Q: What does DFT-LDA give for a P substitutional on Ge (P_Ge) in ordered Si₀.₅Ge₀.₂₅Sn₀.₂₅ (Ama2) (on 1 of 8 sublattice sites)?
A: The calculated HOMO-LUMO energy gap ΔEHL is 0.000 eV.